We ran DFT-PBEsol on rutile titanium dioxide (P4_2/mnm) (remark: doubtful) and found that its static dielectric constant ε0 is 440.1. In experiments on it, the static permittivity is 96 (rutile). We ran DFT-PBEsol on wurtzite aluminum arsenide (P6_3mc) (under +4.5% shear between [0001] and [11-20]) and found that its static dielectric constant ε0 is 11.6. When unstrained AlAs (zincblende, F-43m) is measured, the static permittivity is 10.06. We ran DFT-PBE on β-Ge3N4 (P63/m) and found that its static dielectric constant ε0 is 10.3. Experimentally, Ge3N4 (phase not stated) has a static permittivity of 6.5 (film). When Na6CdBr8 (Fm-3m) (on the lattice of Na6CdCl8) is calculated with DFT-PBEsol, the static dielectric constant ε0 is 5.4.